First-principles data

Formula, System, Method, Formation enthalpy [eV]
TiMn2S6, "neutral manganese-site vacancy (VMn) in a sheet, pure-element reservoirs, 27-atom supercell", MACE-MPA-0 (machine-learned potential), 3.85